Formula	Space group	Case	Theory	Remark	Result
triclinic Hf2Se10Sn2Zr	P-1	-	HSE06+D3(BJ)	-	theoretical widest gap in the density of states around EF 0.549 eV; theoretical gap between the highest occupied and lowest unoccupied levels 0.549 eV
monoclinic PtSc2Sn	P2_1/m	neutral platinum on the tin site, 32-atom cell, μi = μi(pure element)	MACE-MPA-0 (machine-learned potential)	-	formation enthalpy -0.69 eV
rhombohedral Ga2MgPt2Zn2	R-3m	-	DFT (PBEsol)	-	average DOS within approximately ±0.2 eV of the Fermi level 0.233 states/eV per atom; isotropic shear modulus μ (Hill approximation) 39.50 GPa; modulus of elasticity (Hill average) 107.3 GPa; second-order elastic constant C11 227.0 GPa; second-order elastic constant C12 144.1 GPa; second-order elastic constant C13 53.84 GPa
Ta3RuSe8	Cm	neutral Ta interstitial, 24-atom cell, from the pure elements	r²SCAN+rVV10	-	formation enthalpy 0.18 eV
Na2Tl3Br5	-	(100) film, about 13 Å thick (on the ordered crystal's own axes)	r2SCAN meta-GGA	-	E_vac − E_CBM 2.97 eV
Ba2Se3	P-1	(010) surface, 14.7 Å film	HSE06 hybrid DFT	-	⟨dNN⟩ 2.859 Å; distance between the top and bottom atomic planes of the slab 13.38 Å; minimum distance between any two atoms 2.431 Å
TiRu2Ni	P4/mmm	-	DFT-LDA	-	average DOS within approximately ±0.4 eV of the Fermi level 0.990 states/eV per atom
trigonal CaIr2O6	P-31m	-	MACE-MPA-0 (machine-learned potential)	without LO-TO splitting	maximum zone-center phonon frequency (no LO-TO splitting) 560 cm-1
Cs2Rb2OAt2	I4/mmm	-	TASK	doubtful	directionally averaged hole effective mass (harmonic mean) 1.935 mₑ
orthorhombic Hf5Ru6Zr	Cmmm	-	HSE06 hybrid DFT	-	theoretical band gap Eg 0.00 eV
In3AlAsSb3	P3m1	neutral In-on-Sb antisite (site 3 of 3), 32-atom cell	HISS	-	average DOS within approximately ±0.4 eV of the Fermi level 0.098 states/eV per atom
Pb7S5SeTe	Cm	neutral Cu interstitial, 42-atom cell	HSE06 hybrid DFT	-	theoretical widest gap in the density of states around EF 0.877 eV; theoretical gap between the highest occupied and lowest unoccupied levels 0.000 eV